Simulation summary

[LAK on r2SCAN geometries] Ga-Zn-O in the amorphous phase (Ga:Zn at. ratio 1:5), O atom (bonded to 2 Ga and 1 Zn at 1.78 to 2.00 Å), pristine structure from quench run 1 (remark: such values missed their lab check; a learned potential made the glass): C_Q(¹⁷O) = 4.70 MHz
[PBEsol] tetragonal (P42/nmc) Hf0.5Zr0.5O2 with Be on 3.12% of the cation sites and compensating vacancies on 1.56% of the O sites, clamped to the polar phase's (111) plane at 0% biaxial strain, in its own lowest orientation, one quasi-random Zr16Hf15BeO63 cell (remark: the same calculation in r2SCAN+rVV10 missed its lab check; the tetragonal cell is distorted, and is tetragonal only on average): mean static relative permittivity at constant strain = 56.9, clamped out-of-plane static dielectric constant, with the fourfold axis tilted about 55° from the normal = 42.6, lowest principal static dielectric constant at constant strain = 21.5, intermediate principal static dielectric constant (strain-clamped) = 49.6, highest principal component of the static clamped-strain permittivity = 99.8